{"formula": "RuAl(110) with 1.0 Cl per nm² on its terrace", "case": "etch step *RuCl + *Cl → RuCl2(g) (the Ru is an adatom, and takes Cl from the terrace), 1.00 nm² cell", "xc": "r²SCAN+rVV10", "remark": "not checked against measurements; r2SCAN+rVV10's magnetism here may be an artefact", "ΔE to the adsorbed final state, prior to desorption [eV]": 0.32}
{"formula": "the reaction IrH(PF3)4* → Ir(PF3)4* + H* on Ir(111) precovered with 3.7 N per nm²", "case": "1.61 nm² cell", "xc": "optB88-vdW//rev-vdW-DF2", "remark": "this method puts whole depositions too far uphill; an adsorbed state may be short-lived", "reaction energy with each species adsorbed separately [eV]": -0.53}
{"formula": "iodine loss from adsorbed CH3CH2I (CH3CH2I* → C2H5* + I*) on the Rh(111) slab carrying 1.9 preadsorbed C5H4Me groups per nm²", "case": "1.57 nm² cell", "xc": "optB88-vdW//rev-vdW-DF2", "remark": "not checked against measurements", "reaction energy with each species adsorbed separately [eV]": -1.33}
{"formula": "Ge(110) capped by a monolayer of F, one on each topmost Ge", "case": "etch step (*Ge)(*GeF)2GeF + F(g) → (*Ge)(*GeF)GeF2 + *GeF• (F• breaking the Ge-Ge chain bond), 1.36 nm² cell", "xc": "rev-vdW-DF2//r²SCAN+rVV10", "remark": "not checked against measurements", "E(product) − E(separated reactants) [eV]": -2.98}